We ran r2SCAN+rVV10 on a surface Si atom (bonded to 4 Si, and to N of the adsorbate; 0.1 Å above the adsorbate-free surface's top heavy atom) beside intact adsorbed SiMe3(NMe2) on unpassivated Si(111) surface in the 2×2 adatom–rest-atom structure (coverage 0.65 per nm²) (remark: the real surface's full reconstruction is left out) and found that its smallest bond length d(Si–Si) is 2.43 Å, its maximum bond distance r_max(Si–Si) is 2.52 Å and its Si(surface)-N(adsorbate) bond distance is 1.96 Å.